Computed values

Within RPBE//rev-vdW-DF2, the reaction CN* → C* + N* on Al-terminated θ-CuAl2(001) (remark: not checked against measurements; the surface itself rearranges) is found to have a reaction energy with each species adsorbed separately of -0.79 eV.

Within rev-vdW-DF2//r²SCAN+rVV10, the etch step (*Ge)2GeCl2 + HCl(g) → (*Ge)GeCl3 + *GeH (HCl breaking the Ge-Ge back bond; once the site has reacted with 1 HCl) on Ge(111), with one Cl on each top Ge atom (1.25 nm² cell) (remark: not checked against measurements; includes the strain of a crowded layer; other bonds change too; the product isn't quite the equation's) is found to have a reaction energy relative to the separated reactants of -0.25 eV.